Computed values

1. D022 titanium trialuminide (I4/mmm), substitutional Sc on the Al site (Sc$_\text{Al}$) (site 1 of 2), substituted fraction x = 1/27: OFR2 (remark: doubtful: it includes the strain energy of another functional's geometry) substitution energy E$_{sub}$ 0.53 eV
2. HfIrRhSn (I$\bar{4}$m2), substitutional Zr on the Hf site (Zr$_\text{Hf}$), substituted fraction x = 1/8: mBEEF (remark: doubtful: it includes the strain energy of another functional's geometry) substitution energy E$_{sub}$ 0.02 eV